DFT (r2SCAN) run on hexagonal Ni-Ir compound Ni5Ir (P-62m, No. 189) (remark: metallic, and in good metals electrons carry most of the heat) finished: electronic thermal conductivity at 300 K from the Wiedemann–Franz law (PBEsol) = 41 W m-1 K-1, ratio of bulk modulus to shear modulus = 2.60, speed of sound (longitudinal) = 5.53 km s⁻¹, shear wave velocity = 2.79 km s⁻¹, average sound velocity = 3.12 km s⁻¹, Debye temperature = 415 K, minimum lattice contribution to the thermal conductivity = 1.2 W m-1 K-1